DFT results

1. MoAl (P4/nmm): r²SCAN density 6.70 g/cm³, energy above competing phases 67 meV/atom, cohesive energy 4.86 eV/atom, states at Fermi level 0.43 per eV per atom
2. CaMg₂F₆ (P3̄1m, no. 162): HSE strongest infrared line in HSE06 409 cm⁻¹, strength of the strongest infrared line in HSE06 1171 km/mol per formula unit, strength per volume of all the infrared lines in HSE06 21.10 km/mol per Å³, share of the strongest infrared line in the strength of all, in HSE06 49 %, highest vibration at Γ, without the longitudinal shift, in HSE06 457 cm⁻¹
3. AgCu₇P₈N₁₆ (I4̄, no. 82): r²SCAN, from the elastic constants longitudinal sound speed of a polycrystal 8.02 km/s, shear sound speed of a polycrystal 4.31 km/s, Debye temperature from the elastic constants 668 K
4. CrTe₅ (P2/m, no. 10): r²SCAN+rVV10 largest atomic moment 3.07 μB, magnetisation 0.00 T, size of the spin polarisation at Fermi level 0.00 %, lead of parallel spins over the best other order -10 meV per magnetic atom
5. pyrite-type CdSe₂ (Pa3̄, no. 205): r²SCAN+rVV10 (remark: without LO-TO splitting) top optical phonon 272 cm⁻¹
6. NdZnIn (P6₃/mmc, no. 194): r²SCAN bulk modulus 65 GPa
7. Pr₂ErSi₂ (P4/mbm, no. 127), (201) surface: r²SCAN surface energy 1.18 J/m²
8. Ti₅Si₄ (P4₁2₁2, no. 92), (302) surface: GGA-PBEsol work function 4.38 eV